crystal; space group; case; theory; remark; formation energy [eV]
SrRu₂GeAs; I4mm, #107; neutral As vacancy, supercell size: 25 atoms, reference: pure elements; PBEsol; -; 4.66
Ta-W-Ru compound Ta₆W₅Ru; Immm, #71; neutral H interstitial, supercell size: 24 atoms, reference: pure elements; r²SCAN+SOC; doubtful: it includes the strain energy of another functional's geometry; 0.09